Computed values

Calculations on substitutional C on the O site (C(O)) in monoclinic HfO2 (#14) (threefold O site, charge +4, C relaxed off the site, like an interstitial beside a vacancy, no free-carrier scattering, 1e20 defects/cm³, averaged over directions) with PBEsol (partly with r2SCAN force constants) + T-matrix and Boltzmann transport (remark: the same calculation in r2SCAN missed its lab check on dopants that give free carriers; the defect's scattering is probably a little low; the host's anharmonic force constants fit less well than usual) yield a lattice thermal conductivity at 300 K (free paths limited by boundaries to 20 nm) of 4.07 W/(m K), a lattice thermal conductivity at 300 K (free paths limited by boundaries to 100 nm) of 5.75 W/(m K) and a lattice thermal conductivity at 300 K (free paths limited by boundaries to 1000 nm) of 7.78 W/(m K). With a collision-limit estimate on CCSD(T)//PBE0-D3(BJ), we obtain for the gas-phase reaction Ru(CO)3(tBu-dad) → Ru(CO)3 + tBu-dad (tBu-dad: 1,4-di-tert-butyl-1,4-diazabutadiene) (remark: not checked against measurements) a log10 of an upper bound on the high-pressure rate constant in s⁻¹ (200 °C) of -8.9, a log10 of an upper bound on the high-pressure rate constant in s⁻¹ (300 °C) of -3.7 and a log10 of an upper bound on the high-pressure rate constant in s⁻¹ (400 °C) of 0.0. Calculations on NH2NH adsorbed on Mo(110) with rev-vdW-DF2 yield a net Bader charge on the adsorbate of -0.50 e, a work function change on adsorption (one adsorbate per 1.12 nm²) of -0.76 eV and a highest harmonic wavenumber of the adsorbate of 3339 cm-1. Calculations on the gas-phase ion-pair formation e⁻ + MgMeCl → MgMe⁺ + Cl⁻ + e⁻ with B2GP-PLYP-D3(BJ)//ωB97X-D3(BJ) (remark: not checked against measurements) yield a thermochemical threshold energy at 0 K of 7.92 eV. With PBEsol on HSE06 geometries, we obtain for an O dangling bond (backed by one Si) (charge -1; 7.5 Å into the amorphous SiO2 from the interface; nearest its centre are O at 0.0 Å, Si at 1.5 Å and O at 2.7 Å) in a stack of SiO2/Si(001) (model 4) (remark: atoms' shifts narrowly missed their lab check; one small model of the interface) an initial-state O 1s binding-energy shift caused by the defect (one atom 0.0 Å from the defect's centre) of -4.25 eV, an initial-state Si 2p binding-energy shift caused by the defect (one atom 1.5 Å from the defect's centre) of -2.63 eV, an initial-state O 1s binding-energy shift caused by the defect (mean over 2 atoms 2.7 Å from the defect's centre, the lower in value of 2 sorts there) of -1.56 eV, an initial-state O 1s binding-energy shift caused by the defect (one atom 2.7 Å from the defect's centre, the higher in value of 2 sorts there) of -1.50 eV, an initial-state O 1s binding-energy shift caused by the defect (one atom 3.0 Å from the defect's centre) of -1.20 eV and an initial-state O 1s binding-energy shift caused by the defect (one atom 3.2 Å from the defect's centre) of -0.84 eV. With B3LYP-D4/C-PCM with no outer waters, we obtain for [In(C6H4O2)(OH)(H2O)3] in water (octahedral, singlet, ligand bound by 2 phenolic O; ligand, in any protonation state: catecholate) a O-H bond length of the most positive H of 0.972 Å, a zero-point energy of 447.9 kJ/mol and a coordination number of In of 6. Calculations on an O atom (bonded to 2 Ga and 2 Zn; 3.85 Å from the defect) at interstitial H (charge +1; as a hydroxyl; nearest metals Ga at 2.3 Å, Zn at 2.5 Å, Zn at 2.6 Å, Ga at 2.6 Å and Zn at 2.8 Å) in amorphous InGaZnO4 cooled from the melt at 270 K/ps with LAK on r2SCAN geometries (remark: such values missed their lab check; a learned potential made the glass; includes a lasting rearrangement of the glass) yield a quadrupole coupling C_Q of ¹⁷O of -1.88 MHz. With binary-encounter-Bethe (BEB) theory on Hartree-Fock orbitals with an ωB97M-V threshold, we obtain for gaseous TaF5(NMe3) (name: pentafluoro(trimethylamine)tantalum) (remark: not checked against measurements; Hartree-Fock's electronic state may differ from DFT's) a total electron-impact ionization cross section at 12 eV of 0.0492 Å², a total electron-impact ionization cross section at 15 eV of 0.311 Å², a total electron-impact ionization cross section at 20 eV of 2.35 Å², a total electron-impact ionization cross section at 30 eV of 7.85 Å², a total electron-impact ionization cross section at 50 eV of 13.7 Å² and a total electron-impact ionization cross section at 70 eV of 15.9 Å². Calculations on an O atom (bonded to 1 Al at 1.85 Å and 3 Zr at 2.27 to 2.29 Å; bonded to the added Al; 4.4 Å into the monoclinic ZrO2(010) from the electrode's outer plane) at Al on Zr's site (3.4 Å into the monoclinic ZrO2(010) from the electrode's outer plane) in a stack of stack of ZrO2 (monoclinic, (010) orientation) between TiN(001) electrodes with its oxygen content raised by 5.5 atoms/nm² with LAK ΔSCF on r2SCAN geometries (remark: atoms' shifts narrowly missed their lab check; one small model of the interface; includes a wider rearrangement of the stack; atoms move off their sites; the oxide's binding energies are probably too high) yield a core-level O 1s binding energy (from the Fermi level, calibrated to one measured line) of 530.94 eV. With r2SCAN+rVV10, we obtain for CF2/H(1 ML, fcc)/Ru(0001) (coverage 0.99 per nm², intact) (remark: at best metastable, as a reacted form is lower in r2SCAN+rVV10; a bond of the surface opens) a deformation energy of the surface of 1.39 eV, a deformation energy of the adsorbate of 0.12 eV, an interaction energy of the deformed adsorbate and surface of -3.18 eV, a nonlocal dispersion term of the adsorption energy of -0.23 eV, a zero-point energy change on adsorption of 0.08 eV and a highest harmonic wavenumber of the adsorbate of 1045 cm-1. With r2SCAN, we obtain for boron-doped wurtzite AlN (20.8% of cation sites) (stress-free, one quasi-random Al38B10N48 cell, uniform polarization reversal through the layered hexagonal structure) a spontaneous polarization (half the charge switched along c) of 145.5 μC/cm². Calculations on W on Sn's site in rutile SnO2 (P42/mnm) (charge +2, no free-carrier scattering, 1e20 defects/cm³, averaged over directions) with HSE06 (partly with r2SCAN force constants) + T-matrix and Boltzmann transport (remark: the same calculation in r2SCAN missed its lab check on dopants that give free carriers; the defect's scattering is probably a little low; the change in the bonds probably reaches beyond the atoms calculated) yield a reduction of the lattice thermal conductivity at 300 K of 31 % and an added thermal resistivity at 300 K of 9.6 m K/kW.